| formula | functional | energy in the hcp hollow less that in the fcc hollow [eV] |
|---|---|---|
| C adatom on Hf(0001) | PBEsol | -0.431 |